Task: estimate the rev-vdW-DF2 result for SiI2 adsorbed on the Si-terminated Mo3Si(110) surface pre-covered by 14.8 F nm⁻² (1.35 nm² surface supercell) (remark: the surface itself rearranges; the layer has a lower arrangement that the search missed; may include a further rebuilding of the surface).
Answer: shortest Si-Mo distance (adsorbate Si, surface Mo) 2.50 Å, nearest-neighbour distance from adsorbate Si to surface Si 2.92 Å and longest iodine-silicon bond length in the adsorbate 2.47 Å

Q: What does rev-vdW-DF2 give for SiBrN(CH3)2 adsorbed on Si-terminated Mo5Si3(110)?
A: The shortest Si-Mo distance (adsorbate Si, surface Mo) is 2.48 Å, the longest carbon-nitrogen bond length in the adsorbate is 1.46 Å, the intramolecular N–Si bond length of the adsorbed species is 1.73 Å and the intramolecular Si–Br bond length of the adsorbed species is 2.31 Å.

Task: estimate the rev-vdW-DF2 result for SiH3 adsorbed on Mo(110) precovered with 2.3 (Cp) per nm² (1.75 nm² cell).
Answer: shortest Si-Mo distance (adsorbate Si, surface Mo) 2.49 Å, shortest H-Mo distance (adsorbate H, surface Mo) 1.86 Å and longest silicon-hydrogen bond length in the adsorbate 1.74 Å